DFT results

isolated Mg⁰–Sb⁰ atom pair, lowest electronic state found, head-on collision, by centre-of-mass energy by scalar-relativistic ωB97M-V (remark: not checked against measurements) => r_min at 1000 eV 0.527 Å
an isolated pair of neutral Si and Cr atoms, lowest electronic state found, head-on collision, by centre-of-mass energy by scalar-relativistic MP2 (remark: not checked against measurements; less sure, as one determinant describes the pair poorly) => r_min at 300 eV 0.674 Å